Computed values

amorphous In-Zn mixed oxide with a molar In-to-Zn ratio of 1:3, In atom (bonded to 5 O; to 6 O without the defect; 2.76 Å from the defect) at an O vacancy holding one H (charge -1; as H on metal; the missing O was bonded to 3 In and 1 Zn; nearest metals Zn at 1.8 Å, In at 1.9 Å, Zn at 2.0 Å, In at 2.8 Å and In at 3.7 Å)
functional: r²SCAN
remark: not checked against measurements; a learned potential made the glass; it may ionize in a larger cell; metals trap two of the electrons, and in HSE06 such forms are almost never as stable as charge +1; includes a lasting rearrangement of the glass; without the cell's charged background, about 0.2 eV higher per unit of positive charge; with the core hole its sign may differ
initial-state In 1s core-level binding energy shift relative to the In average in the defect-free film: 0.06 eV
initial-state chemical shift of the In 1s XPS binding energy from the same atom's defect-free value: 0.07 eV